Simulation summary

- Zn3In2O6 (space group R3m), -1.5% biaxial strain in the (0001) plane: DFT (LDA) strain energy per atom 5.568 meV atom⁻¹, average of the two in-plane principal stresses (tension taken as positive) -4.828 GPa
- ErFe2Si2 (space group I4/mmm), (001) biaxial strain, ε = +2%: WC (remark: doubtful) DOS near EF (about ±0.2 eV) 3.996 states/eV per atom
- CuPdNi2Ge2 (space group P4mm): MACE-MPA-0 (machine-learned potential) lowest ω_opt(Γ) (< 0 if imaginary) 58.00 1/cm
- WSnO4 (space group Pnna), (001) biaxial strain, ε = +1%: DFT (PBEsol) lowest ω_opt(Γ) (< 0 if imaginary) 26.90 1/cm